First-principles data

N on O's site in amorphous In-Ga-Zn oxide (In:Ga:Zn = 1:1:2), at an O site originally bonded to In at 2.04 Å, Zn at 2.07 Å, Zn at 2.10 Å, In at 2.17 Å | DD-PBE0 (remark: a learned potential made the glass; not checked against measurements, and a related check on crystals missed; a single hole may be bound too weakly; one site in one model) | effective correlation energy U: -0.36 eV